DFT results

CH3C(C)CHC* dissociation to CH2C(C)CHC* + H* at the (0001) surface of ruthenium
functional: r2SCAN+rVV10//rev-vdW-DF2
remark: not checked against measurements
reaction energy with each species adsorbed separately: -0.21 eV

bare TiN(100), reaction RuCp2 → C10H9Ru* + H* (by C-H scission, on the surface's metal atoms; RuCp2 = bis(cyclopentadienyl)ruthenium) at a full inhibitor layer of trimethoxy(propyl)silane (bound by Si(nPr)(OMe)3 → SiC5H13O2* + CH3O*; 1.7 per nm²), less one molecule per cell,, 1.78 nm² cell
functional: optB88-vdW//r2SCAN+rVV10
remark: not checked against measurements; other bonds change too
energy change of reaction from isolated reactants to adsorbed products: -0.16 eV

elementary step C2* → 2C* on silicon-terminated NbSi2(10-12)
functional: RPBE//rev-vdW-DF2
remark: not checked against measurements
reaction energy with each species adsorbed separately: 0.44 eV

the reaction C2H5* → C2H4* + H* on Ru/Si-terminated CsCl-type RuSi(110)
functional: RPBE//rev-vdW-DF2
remark: not checked against measurements
reaction energy with each species adsorbed separately: 0.23 eV

InN(0001):H, reaction H(g) + H* → H2(g) (abstraction by a radical) at a surface In atom, H on three top atoms in four, 1.30 nm² cell
functional: RPBE//r2SCAN+rVV10
remark: not checked against measurements
reaction energy with both reactants and products at infinite separation: -2.25 eV
reaction energy from separated reactants to adsorbed products, before desorption: -2.23 eV
desorption energy of the gaseous product: -0.02 eV

the reaction PCH3* → CH3* + P* on Al-terminated θ-CuAl2(001)
functional: RPBE//rev-vdW-DF2
remark: not checked against measurements
reaction energy with each species adsorbed separately: -0.48 eV

a-SiO2 with an OH site density of 4.1 sites/nm², reaction [CH2O3S]H* + RuO4 → [CH2O3S]ORuO2(OH)* at a full inhibitor layer of methanesulfonic acid (bound by MeSO3H + OH* → CH3SO3* + H2O; 3.4 per nm²), less one molecule per cell,, 1.45 nm² cell
functional: rev-vdW-DF2//r2SCAN+rVV10
remark: not checked against measurements; one patch of a glass that a learned potential made; the slab has a lower form
energy change of reaction from isolated reactants to adsorbed products: -0.51 eV

surface step Mo(C2H5)I3* + H* → MoI3* + C2H6* on the (110) face of molybdenum
functional: r2SCAN+rVV10//rev-vdW-DF2
remark: this method puts whole depositions too far uphill; a bond is so stretched that an adsorbate may be little more than its pieces
reaction energy with each species adsorbed separately: 0.41 eV

otherwise clean Si(001)-2×1, reaction CH2* → CH* + H* (decomposition of an adsorbed fragment; the group's H moves to a surface Si atom that is bonded to its site) bridging neighbouring atoms of two dimers in one row (Si and Si), 2.36 nm² cell
functional: RPBE//r2SCAN+rVV10
remark: not checked against measurements
E_rxn to the product, at the best site located: -0.08 eV

surface step IrCl(CO)3* + Si* → Ir(CO)3* + SiCl* on the (111) face of iridium
functional: RPBE//rev-vdW-DF2
remark: this method puts whole depositions too far uphill
reaction energy with each species adsorbed separately: -1.29 eV

a-HfO2 with an OH site density of 6.7 sites/nm², reaction [C4H10O3P]* + Ru(tmm)(CO)3 → [C4H10O3P]Ru(tmm)(CO)2* + CO (Ru(tmm)(CO)3 = tricarbonyl(trimethylenemethane)ruthenium) at a full inhibitor layer of butylphosphonic acid (bound by BuPO3H2 + OH* → PC4H10O3* + H2O; 3.3 per nm²), less one molecule per cell,, 1.19 nm² cell
functional: r2SCAN+rVV10
remark: not checked against measurements; one patch of a glass that a learned potential made
energy change of reaction from isolated reactants to adsorbed products: 0.65 eV

CH2CC(a) → CHCC(a) + H(a) on CoAl(110)-Al/Co
functional: r2SCAN+rVV10//rev-vdW-DF2
remark: not checked against measurements; the slab's lower magnetic state isn't used
reaction energy with each species adsorbed separately: -0.09 eV